1. gaseous AlMe2(OEt), name: ethoxodimethylaluminium: ωB97M-V//ωB97X-D3(BJ) (remark: the ion is at best metastable) Al-centred 3p character of the orbital holding the additional electron in the structurally relaxed anion 45 %, Al-centred 3s character of the orbital holding the additional electron in the structurally relaxed anion 17 %, H-centred 1s character of the orbital holding the additional electron in the structurally relaxed anion 7 %, C-centred 2p character of the orbital holding the additional electron in the structurally relaxed anion 5 %, C-centred 2s character of the orbital holding the additional electron in the structurally relaxed anion 4 %, residual weight of the relaxed anion's extra-electron orbital after projecting out the occupied free-atom shells 18 %
2. gaseous AlHMeCl, name: chlorohydrido(methyl)aluminium: ωB97M-V//ωB97X-D3(BJ) Al-centred 3p character of the orbital holding the additional electron in the structurally relaxed anion 55 %, Al-centred 3s character of the orbital holding the additional electron in the structurally relaxed anion 19 %, H-centred 1s character of the orbital holding the additional electron in the structurally relaxed anion 7 %, Cl-centred 3p character of the orbital holding the additional electron in the structurally relaxed anion 6 %, residual weight of the relaxed anion's extra-electron orbital after projecting out the occupied free-atom shells 9 %, RMS orbital radius of the additional electron in the relaxed negative ion 2.2 angstrom
3. gaseous AlH(OH)2, name: hydridodihydroxoaluminium: ωB97M-V//ωB97X-D3(BJ) (remark: the ion is at best metastable) Al-centred 3p character of the orbital holding the additional electron in the structurally relaxed anion 47 %, Al-centred 3s character of the orbital holding the additional electron in the structurally relaxed anion 20 %, O-centred 2p character of the orbital holding the additional electron in the structurally relaxed anion 10 %, H-centred 1s character of the orbital holding the additional electron in the structurally relaxed anion 5 %, residual weight of the relaxed anion's extra-electron orbital after projecting out the occupied free-atom shells 17 %, RMS orbital radius of the additional electron in the relaxed negative ion 2.4 angstrom
4. gaseous Al(OiPr)3, name: triisopropoxoaluminium: ωB97M-V//ωB97X-D3(BJ) Al-centred 3p character of the orbital holding the additional electron in the structurally relaxed anion 43 %, Al-centred 3s character of the orbital holding the additional electron in the structurally relaxed anion 29 %, O-centred 2p character of the orbital holding the additional electron in the structurally relaxed anion 12 %, residual weight of the relaxed anion's extra-electron orbital after projecting out the occupied free-atom shells 7 %, RMS orbital radius of the additional electron in the relaxed negative ion 2.1 angstrom
5. gaseous AlH(tBu), name: (tert-butyl)hydridoaluminium: ωB97M-V//ωB97X-D3(BJ) Al-centred 3p character of the orbital holding the additional electron in the structurally relaxed anion 50 %, Al-centred 3s character of the orbital holding the additional electron in the structurally relaxed anion 27 %, C-centred 2p character of the orbital holding the additional electron in the structurally relaxed anion 9 %, H-centred 1s character of the orbital holding the additional electron in the structurally relaxed anion 8 %, residual weight of the relaxed anion's extra-electron orbital after projecting out the occupied free-atom shells 4 %, RMS orbital radius of the additional electron in the relaxed negative ion 2.2 angstrom
6. gaseous AlMe2(nBu), name: butyldimethylaluminium: ωB97M-V//ωB97X-D3(BJ) (remark: the ion is at best metastable) Al-centred 3p character of the orbital holding the additional electron in the structurally relaxed anion 52 %, Al-centred 3s character of the orbital holding the additional electron in the structurally relaxed anion 14 %, H-centred 1s character of the orbital holding the additional electron in the structurally relaxed anion 8 %, C-centred 2p character of the orbital holding the additional electron in the structurally relaxed anion 5 %, C-centred 2s character of the orbital holding the additional electron in the structurally relaxed anion 4 %, residual weight of the relaxed anion's extra-electron orbital after projecting out the occupied free-atom shells 17 %
7. gaseous AlMe(Me-amd), name: (N,N'-dimethylacetamidinato)(methyl)aluminium: ωB97M-V//ωB97X-D3(BJ) Al-centred 3p character of the orbital holding the additional electron in the structurally relaxed anion 42 %, Al-centred 3s character of the orbital holding the additional electron in the structurally relaxed anion 32 %, C-centred 2p character of the orbital holding the additional electron in the structurally relaxed anion 10 %, H-centred 1s character of the orbital holding the additional electron in the structurally relaxed anion 4 %, residual weight of the relaxed anion's extra-electron orbital after projecting out the occupied free-atom shells 8 %, RMS orbital radius of the additional electron in the relaxed negative ion 2.3 angstrom
8. gaseous AlMe(nPr), name: methyl(propyl)aluminium: ωB97M-V//ωB97X-D3(BJ) Al-centred 3p character of the orbital holding the additional electron in the structurally relaxed anion 37 %, Al-centred 3s character of the orbital holding the additional electron in the structurally relaxed anion 33 %, C-centred 2p character of the orbital holding the additional electron in the structurally relaxed anion 11 %, H-centred 1s character of the orbital holding the additional electron in the structurally relaxed anion 6 %, C-centred 2s character of the orbital holding the additional electron in the structurally relaxed anion 4 %, residual weight of the relaxed anion's extra-electron orbital after projecting out the occupied free-atom shells 9 %
9. gaseous AlMe(SiMe3), name: methyl(trimethylsilyl)aluminium: ωB97M-V//ωB97X-D3(BJ) Al-centred 3p character of the orbital holding the additional electron in the structurally relaxed anion 47 %, Al-centred 3s character of the orbital holding the additional electron in the structurally relaxed anion 26 %, Si-centred 3p character of the orbital holding the additional electron in the structurally relaxed anion 6 %, C-centred 2p character of the orbital holding the additional electron in the structurally relaxed anion 6 %, H-centred 1s character of the orbital holding the additional electron in the structurally relaxed anion 4 %, residual weight of the relaxed anion's extra-electron orbital after projecting out the occupied free-atom shells 6 %
10. gaseous AlH(SMe), name: hydrido(methanethiolato)aluminium: ωB97M-V//ωB97X-D3(BJ) Al-centred 3p character of the orbital holding the additional electron in the structurally relaxed anion 41 %, Al-centred 3s character of the orbital holding the additional electron in the structurally relaxed anion 35 %, S-centred 3p character of the orbital holding the additional electron in the structurally relaxed anion 9 %, H-centred 1s character of the orbital holding the additional electron in the structurally relaxed anion 9 %, residual weight of the relaxed anion's extra-electron orbital after projecting out the occupied free-atom shells 5 %, RMS orbital radius of the additional electron in the relaxed negative ion 2.1 angstrom
11. gaseous AlH(PH3), name: hydrido(phosphine)aluminium: ωB97M-V//ωB97X-D3(BJ) Al-centred 3p character of the orbital holding the additional electron in the structurally relaxed anion 75 %, H-centred 1s character of the orbital holding the additional electron in the structurally relaxed anion 12 %, P-centred 3p character of the orbital holding the additional electron in the structurally relaxed anion 9 %, residual weight of the relaxed anion's extra-electron orbital after projecting out the occupied free-atom shells 5 %, RMS orbital radius of the additional electron in the relaxed negative ion 2.6 angstrom
12. gaseous AlH2Et, name: ethyldihydridoaluminium: ωB97M-V//ωB97X-D3(BJ) Al-centred 3p character of the orbital holding the additional electron in the structurally relaxed anion 78 %, Al-centred 3s character of the orbital holding the additional electron in the structurally relaxed anion 10 %, H-centred 1s character of the orbital holding the additional electron in the structurally relaxed anion 4 %, RMS orbital radius of the additional electron in the relaxed negative ion 2.4 angstrom
13. gaseous Al(iPr)2, name: diisopropylaluminium: ωB97M-V//ωB97X-D3(BJ) Al-centred 3p character of the orbital holding the additional electron in the structurally relaxed anion 43 %, Al-centred 3s character of the orbital holding the additional electron in the structurally relaxed anion 29 %, C-centred 2p character of the orbital holding the additional electron in the structurally relaxed anion 14 %, H-centred 1s character of the orbital holding the additional electron in the structurally relaxed anion 5 %, residual weight of the relaxed anion's extra-electron orbital after projecting out the occupied free-atom shells 6 %, RMS orbital radius of the additional electron in the relaxed negative ion 2.2 angstrom
14. gaseous Al(CF3)3, name: tris(trifluoromethyl)aluminium: ωB97M-V//ωB97X-D3(BJ) Al-centred 3p character of the orbital holding the additional electron in the structurally relaxed anion 54 %, Al-centred 3s character of the orbital holding the additional electron in the structurally relaxed anion 24 %, F-centred 2p character of the orbital holding the additional electron in the structurally relaxed anion 5 %, C-centred 2p character of the orbital holding the additional electron in the structurally relaxed anion 5 %, residual weight of the relaxed anion's extra-electron orbital after projecting out the occupied free-atom shells 8 %, RMS orbital radius of the additional electron in the relaxed negative ion 1.8 angstrom
15. gaseous AlEt3, name: triethylaluminium: ωB97M-V//ωB97X-D3(BJ) (remark: the ion is at best metastable) Al-centred 3p character of the orbital holding the additional electron in the structurally relaxed anion 54 %, Al-centred 3s character of the orbital holding the additional electron in the structurally relaxed anion 13 %, H-centred 1s character of the orbital holding the additional electron in the structurally relaxed anion 8 %, C-centred 2p character of the orbital holding the additional electron in the structurally relaxed anion 6 %, residual weight of the relaxed anion's extra-electron orbital after projecting out the occupied free-atom shells 15 %, RMS orbital radius of the additional electron in the relaxed negative ion 2.5 angstrom
16. gaseous AlHF2, name: difluorohydridoaluminium: ωB97M-V//ωB97X-D3(BJ) Al-centred 3p character of the orbital holding the additional electron in the structurally relaxed anion 48 %, Al-centred 3s character of the orbital holding the additional electron in the structurally relaxed anion 27 %, H-centred 1s character of the orbital holding the additional electron in the structurally relaxed anion 7 %, F-centred 2p character of the orbital holding the additional electron in the structurally relaxed anion 7 %, residual weight of the relaxed anion's extra-electron orbital after projecting out the occupied free-atom shells 10 %, RMS orbital radius of the additional electron in the relaxed negative ion 2.1 angstrom